Calculations on Mg<sub>4</sub>Te<sub>2</sub>SeS (I-42m) with r2SCAN+rVV10 yield a net magnetic moment μ of 0.00 μB per atom.
With DFT-r2SCAN, we obtain for Li<sub>2</sub>CdTiO<sub>4</sub> (I-42m) a net magnetic moment μ of 0.00 μB per atom.
Calculations on Sr2CuO2(O2) (P-1) with r2SCAN+U+rVV10 yield a net magnetic moment μ of 0.00 μB per atom.
With DFT-r2SCAN, we obtain for GaSi<sub>3</sub>O<sub>3</sub>N<sub>3</sub> (P-6m2) a net magnetic moment μ of 0.00 μB per atom.
Calculations on half-Heusler hafnium nickel stannide (F-43m) with r2SCANh yield a net magnetic moment μ of 0.00 μB per atom.
Calculations on CaNi<sub>9</sub>Rh<sub>3</sub>Ge<sub>2</sub>As<sub>5</sub> (Pm) with DFT-r2SCAN yield a net magnetic moment μ of 0.00 μB per atom.
With r2SCAN+rVV10, we obtain for LiLaYTiO<sub>5</sub>Cl (P4/nmm) a net magnetic moment μ of 0.00 μB per atom.
With DFT-r2SCAN, we obtain for Na<sub>2</sub>ScRhSi<sub>4</sub>O<sub>12</sub> (P2/c) a net magnetic moment μ of 0.00 μB per atom.
With DFT-r2SCAN, we obtain for KZr<sub>30</sub>Ge<sub>8</sub>N<sub>10</sub>Te<sub>4</sub> (P2/m) a net magnetic moment μ of 0.00 μB per atom.
With DFT-r2SCAN, we obtain for Ti<sub>4</sub>GeSi<sub>7</sub> (I2<sub>1</sub>2<sub>1</sub>2<sub>1</sub>) a net magnetic moment μ of 0.00 μB per atom.
With DFT-r2SCAN, we obtain for RbHoO<sub>2</sub> (R-3m) (remark: 4f moments left out) a net magnetic moment μ of 0.00 μB per atom.
With DFT-r2SCAN, we obtain for Li2BaSrGa2N4 (P21) a net magnetic moment μ of 0.00 μB per atom.